At the HSE06 hybrid DFT level, MnCo2Sn in Fm-3m (+1% uniaxial strain along [110]) shows an electronic DOS in a window of about ±0.2 eV centered on the Fermi energy of 0.573 states/eV per atom, a spin polarization near E_F of -51.04 % and a highest spin moment of any atom of 3.808 μB. In the lab, unstrained MnCo2Sn (L2_1, Fm-3m) shows an ordered moment of 3.6 μB (for Mn).
According to rev-vdW-DF2, Ge2Sb2Se5 in P-3m1 (P-3m1 order with 14% unlike pairs) has a heat of formation of -0.24 eV atom⁻¹.
According to MACE-MPA-0 (machine-learned potential), Au3Sn in Fm-3m, cubic has a volume per atom of 19.8 Å^3/atom.
According to rSCAN, Ca2AuO2Cl in R-3m, rhombohedral (+2% biaxial strain in the (0001) plane) has an effective mass of electrons of 0.60 m_0.